First-principles data

Compound & Symmetry & Method & Lowest optical phonon at the zone centre (negative if imaginary) [cm⁻¹] \\
\hline
tetragonal Mg₅Rh₄Pd & P4/mmm, #123 & PET-OMAD-S (machine-learned potential) & 68.13 \\
orthorhombic CsCuS & Cmcm, #63 & PET-OMat-S (machine-learned potential) & 37.60 \\
orthorhombic MgSi₂O₅ & Cmcm, #63 & GGA-PBEsol & 156.7 \\
tetragonal Ti₂Pt₂GaSb & I4̄2d, #122 & PET-OMat-S+D3(BJ) (machine-learned potential) & 90.92 \\
orthorhombic SrCO₃ (strontium carbonate) & Ama2, #40 & MACE-MPA-0 (machine-learned potential) & 60.81 \\
rhombohedral Cu₃Al₄ & R3m, #160 & PET-OMat-S (machine-learned potential) & 52.44 \\
tetragonal MgPd₈ & I4/mmm, #139 & PET-OMat-S (machine-learned potential) & 113.7 \\
triclinic VTeSe₄ & P1̄, #2 & rVV10 & 41.61 \\
Ba4SbBiO & I4mm & MACE-MPA-0 (machine-learned potential) & 40.24 \\
orthorhombic TaNb₂ & Cmmm, #65 & PET-MAD-S 1.6 (machine-learned potential) & 71.50 \\
monoclinic Ag₅Cu₂ & C2/m, #12 & PET-OMAD-S (machine-learned potential) & 73.99 \\
trigonal Rb₂NaIrBr₆ & P3̄m1, #164 & GGA-PBEsol & 17.54 \\
tetragonal Ca₂MgRh₂ & P4/mbm, #127 & GGA-PBEsol & 68.25 \\
tetragonal Ni₄Cu₅ & I4/mmm, #139 & PET-OMat-S (machine-learned potential) & 156.3 \\
monoclinic TaRh & P2/m, #10 & GGA-PBEsol & 55.66 \\
tetragonal SrNi₂Ga₂ & I4/mmm, #139 & SevenNet-0 (machine-learned potential) & 40.01 \\